Computed values

With PBEsol on rescaled r2SCAN geometries (VASP), we obtain for Zr on Au's site at the coherent twin boundary on (111) in Au (Fm-3m) (relative to its site in the bulk) (remark: not checked against measurements) a site energy ΔE in a hexagonal (ABA) stacking environment, 0.0 Å from the central plane of the planar defect of 0.042 eV and a site energy at 2.4 Å from the fault center (cubic stacking) of -0.001 eV. Calculations on the solute element Pt at the (111)-oriented free surface of copper (Fm$\bar{3}$m, #225) (unreconstructed, with the B step (close-packed, with a triangular microfacet), on the vicinal (332) surface with terraces 11.7 Å wide, one Pt per 7.6 Å of step, relative to Pt in place of a top-layer Cu atom in the terrace's middle) with GGA-PBEsol (remark: not checked against measurements) yield a site energy for substitution of a step-edge Cu atom of 0.27 eV, a site energy for substitution of a top-layer Cu atom at the foot of the step of -0.06 eV, a site energy as a step-attached adatom (extra Cu atom referenced to the bulk) of 1.00 eV and a site energy of the solute adsorbed on the terrace, with a bulk reservoir for the extra copper atom of 2.06 eV. Calculations on Cu on Sc's site at the antiphase boundary on (111) in Al3Sc (Pm-3m) (with a shift of 1/2[1-10], relative to its site in the bulk) with PBEsol on rescaled r2SCAN geometries (VASP) (remark: not checked against measurements; the reference site may not be converged; a lower structure may be missing) yield a relative energy of the site adjacent to 11 Al and 1 Sc atoms at a distance of 1.2 Å from the middle of the fault of -0.642 eV and a relative energy of the site adjacent to 12 aluminum atoms at a distance of 3.5 Å from the middle of the fault of -0.143 eV. With GGA-PBEsol, we obtain for the solute Al on the (111) surface of Co (Fm-3m) (unreconstructed, with the B step (close-packed, with a triangular microfacet), on the vicinal (332) surface with terraces 11.3 Å wide, one Al per 7.3 Å of step, relative to Al in place of a top-layer Co atom in the terrace's middle) (remark: not checked against measurements) a site energy for substitution of a step-edge Co atom of -0.09 eV, a site energy for substitution of a top-layer Co atom at the foot of the step of 0.47 eV, a site energy as a step-attached adatom (extra Co atom referenced to the bulk) of 0.38 eV and a site energy of the solute adsorbed on the terrace, with a bulk reservoir for the extra cobalt atom of 1.17 eV.